Calculated properties

Crystal & Space group & System & Functional & Remark & p contribution to the site's PAW-sphere spin magnetisation [electrons] \\
\hline
low quartz (silica) & - & $\mathrm{Li_{i}}$-$\mathrm{C_{Si}}$ associate, charge 0, spin 1/2, about C1 symmetry, nucleus: Li with 4 O at 1.70 to 2.26 Å, part of the defect, 2.87 Å from the atom with the most spin & HSE06 & - & 0.001 \\
monoclinic HfO2 & P21/c & Sc on Hf's site next to Ta on Hf's site, charge +1, spin 1/2, about C1 symmetry, nucleus: O with 2 Hf at 2.14 to 2.24 Å and 1 Sc at 2.19 Å, with the most spin & HSE06 & - & 0.658 \\
wurtzite AlN & P63mc & Be on Al's site next to Sc on Al's site, charge +1, spin 1, about C1 symmetry, nucleus: N with 3 Al at 1.89 Å, with the most spin & HSE06 & - & 0.487 \\
cubic Y2O3 & Ia-3 & Fe on Y's site, charge -1, spin 2, on the Y site with 6 O at a mean 2.28 Å, about Ci symmetry, nucleus: O with 3 Y at 2.22 to 2.28 Å and 1 Fe at 2.30 Å, 2.3 Å from the atom with the most spin, mean of 4 alike & HSE06 & - & 0.023 \\
argutite (germania) & - & $\mathrm{Zn_{Ge}}$ defect, charge -1, spin 1/2, about D2h symmetry, nucleus: O with 2 Ge at 1.84 to 1.87 Å and 1 Zn at 1.95 Å, 1.95 Å from the atom with the most spin, mean of 4 alike & HSE06 & - & 0.153 \\
gallium nitride & - & $\mathrm{F_{i}}$-$\mathrm{Ge_{Ga}}$ associate, charge +1, spin 1/2, about C1 symmetry, nucleus: N with 3 Ga at 1.89 to 1.95 Å and 1 F at 2.15 Å, with the most spin & HSE06 & this charge is never the stable one & 0.542 \\
α-aluminum oxide & R$\bar{3}$c, No. 167 & $\mathrm{Ag_{Al}}$ defect, charge +1, spin 1/2, about C1 symmetry, nucleus: O with 3 Al at 1.87 to 1.99 Å and 1 Ag at 1.97 Å, 1.97 Å from the atom with the most spin, mean of 2 alike & HSE06 & - & 0.040 \\
zinc oxide & - & $\mathrm{V_{O}}$-$\mathrm{S_{O}}$ associate, charge +1, spin 1/2, about Cs symmetry, nucleus: O with 4 Zn at 1.93 to 2.00 Å, 3.71 Å from the atom with the most spin, mean of 2 alike & HSE06 & this charge is never the stable one & 0.017 \\
beta-silicon nitride & - & $\mathrm{Ag_{Si}}$ defect, charge -2, spin 1/2, about Cs symmetry, nucleus: N with 2 Si at 1.63 to 1.64 Å and 1 Ag at 2.09 Å, 2.09 Å from the atom with the most spin, mean of 2 alike & HSE06 & - & 0.029 \\
hafnon (hafnium silicate) & - & $\mathrm{Ti_{Hf}}$ defect, charge -2, spin 1, about Cs symmetry, nucleus: O with 1 Si at 1.59 Å, 1 Hf at 2.00 Å and 1 Ti at 2.71 Å, 2.71 Å from the atom with the most spin & HSE06 & - & 0.010 \\
m-zirconium dioxide & - & $\mathrm{Y_{Zr}}$ defect, charge 0, spin 1/2, about C1 symmetry, nucleus: O with 2 Zr at 2.00 to 2.12 Å and 1 Y at 2.17 Å, 2.89 Å from the atom with the most spin & HSE06 & a lower, rearranged state exists & 0.027 \\
HfZrO4 & Pc & W on Hf's site, polar orthorhombic phase, Hf and Zr in alternate (001) planes, charge 0, spin 1, about C1 symmetry, nucleus: O with 1 W at 2.04 Å, 1 Hf at 2.13 Å and 1 Zr at 2.16 Å, 2.04 Å from the atom with the most spin & HSE06 & - & 0.018 \\
monoclinic gallium(III) oxide & - & $\mathrm{Zn_{Ga}}$-$\mathrm{Fe_{Ga}}$ associate, charge +2, spin 3, on the Ga site with 4 O at a mean 1.84 Å and the Ga site with 6 O at a mean 2.00 Å, about C1 symmetry, nucleus: O with 2 Ga at 1.91 to 2.05 Å and 1 Zn at 2.00 Å, 4.7 Å from the atom with the most spin & HSE06 & the ground state is unsure & 0.603 \\
h-boron nitride & P6$_3$/mmc, No. 194 & $\mathrm{H_{i}}$-$\mathrm{O_{N}}$ associate, at the measured lattice, charge +1, spin 1/2, about Cs symmetry, nucleus: O with 3 B at 1.47 to 1.55 Å, part of the defect, 2.21 Å from the atom with the most spin & HSE06 & - & 0.030 \\
magnesium oxide & - & $\mathrm{N_{O}}$-$\mathrm{F_{O}}$ associate, charge +1, spin 1/2, about C2 symmetry, nucleus: O with 6 Mg at 2.09 to 2.12 Å, 2.97 Å from the atom with the most spin, mean of 2 alike & HSE06 & - & 0.023 \\